Calculated properties

We ran r2SCAN+rVV10 on copper mercury tin oxide (Cu$_2$Hg$_2$SnO$_5$) (P1) and found that its enthalpy of formation is -0.94 eV atom⁻¹.

We ran r2SCAN+rVV10 on Ti(CO3)2 (P63/mmc) and found that its enthalpy of formation is -1.84 eV atom⁻¹.

We ran r2SCAN+U on barium lanthanum vanadium oxide (BaLaV$_2$O$_6$) (P4/nmm) and found that its enthalpy of formation is -3.10 eV atom⁻¹.

We ran DFT-r2SCAN on tantalum nickel hydride (Ta$_2$NiH$_3$) (Cc) and found that its enthalpy of formation is -0.19 eV atom⁻¹.

We ran r2SCAN+rVV10 on the Sc-Mn-In-Bi compound ScMnInBi$_3$ (P4/mbm) and found that its enthalpy of formation is -0.24 eV atom⁻¹.

We ran DFT-r2SCAN on zirconium oxide (Zr$_3$O$_2$) (R-3c) and found that its enthalpy of formation is -2.29 eV atom⁻¹.

We ran r2SCAN+rVV10 on BiNbSe4 (P3) and found that its enthalpy of formation is -0.67 eV atom⁻¹.

When NiB2O4 (C2/c) is calculated with r2SCAN+U, the enthalpy of formation is -2.26 eV atom⁻¹.

When Ag2TaSbO6 (P23) is calculated with r2SCAN+rVV10, the enthalpy of formation is -1.65 eV atom⁻¹.

When the Tc-Ag-Zn compound TcAg$_2$Zn (P4/nmm) (spin polarisation off) is calculated with DFT-r2SCAN, the enthalpy of formation is -0.03 eV atom⁻¹.

We ran DFT-r2SCAN on barium indium zirconium nitride (BaIn$_2$ZrN$_4$) (I-42m) and found that its enthalpy of formation is -0.62 eV atom⁻¹.

When the La-Th-Ga compound La$_3$Th$_4$Ga$_3$ (P6$_3$mc) is calculated with DFT-r2SCAN, the enthalpy of formation is -0.35 eV atom⁻¹.